Calculated properties

| crystal | space group | system | theory | result |
|---|---|---|---|---|
| WMoN2 | P-3m1 | at a pressure of 16 GPa | PBE | unit cell dimension a 2.812 Å; unit-cell edge length c 5.690 Å; crystal density 13.12 g/cm^3; mean nearest-neighbour distance 2.157 Å; shortest Mo–neighbor distance in the first coordination shell 2.162 Å; distance from molybdenum to the furthest atom in its first coordination sphere 2.162 Å |
| Ba2ZrTiO6 | Amm2 | uniaxial [100] strain of +0.5% | PBE | unit cell dimension a 8.208 Å; unit-cell parameter b 5.924 Å; unit-cell edge length c 5.968 Å; crystal density 5.833 g/cm^3; mean nearest-neighbour distance 2.145 Å; shortest Ti–neighbor distance in the first coordination shell 1.842 Å |
| Zn2Al3 | C2/m | biaxial ε∥ = +1%, (100) plane | PBEsol | unit cell dimension a 9.184 Å; unit-cell parameter b 2.832 Å; unit-cell edge length c 6.969 Å; crystal density 4.488 g/cm^3; mean nearest-neighbour distance 2.764 Å; shortest Al–neighbor distance in the first coordination shell 2.760 Å |
| MnFe2Ni9 | P4/mmm | biaxial ε∥ = +0.5%, (001) plane | PBEsol | unit cell dimension a 3.513 Å; unit-cell edge length c 10.43 Å; crystal density 8.966 g/cm^3; mean nearest-neighbour distance 2.458 Å; shortest Mn–neighbor distance in the first coordination shell 2.484 Å; distance from manganese to the furthest atom in its first coordination sphere 2.495 Å |